{"compound": "interfacial Si vacancy (V_Si) at SiO2/Si(001), model 3", "system": "8.8 Å on the Si side of interface 2, site bonded to 4 Si atoms", "method": "HSE06 hybrid DFT", "remark": "one site in one model; this method missed its lab check", "energy of the +1/0 charge transition level above the valence-band maximum of silicon [eV]": 0.01, "distance of the (+1/0) trap level below EC of Si [eV]": 1.11, "+1/0 CTL referenced to the VBM of amorphous SiO2 [eV]": 4.18, "(+1/0) charge transition level below the CBM of amorphous SiO2 [eV]": 3.30}